Simulation summary

We ran r2SCAN on ScHf2Ga9 in P4/mmm and found that its imaginary part of the interband dielectric function at 3 eV is 17 and its imaginary part of the interband dielectric function at 5 eV is 12.
When Ce<sub>2</sub>NpRb<sub>3</sub>S<sub>6</sub> in C2/m is calculated with r2SCAN+rVV10 shifted to the HSE06 gap, the static index of refraction (electronic only) is 2.13, the optical permittivity ε<sub>opt</sub> is 4.55, the n(589 nm) is 2.29, the long-wavelength refractive-index anisotropy is 0.182, the optical anisotropy Δn (589 nm) is 0.295 and the absorption threshold for vertical transitions at α = 1 μm⁻¹ is 2.30 eV.
When CoF<sub>2</sub>S<sub>6</sub> in P-1 is calculated with r2SCAN+rVV10, the shortest Co–F distance is 1.92 angstrom and the closest S–S contact distance is 2.05 angstrom.
When CsO<sub>8</sub>PSb<sub>2</sub> in C2/m is calculated with r2SCAN, the m<sub>e</sub>* (4° from [100]) is 0.38 m_e, the b-axis electron effective mass is 0.43 m_e and the electron effective mass at 4° from the normal to the ab plane is 0.57 m_e.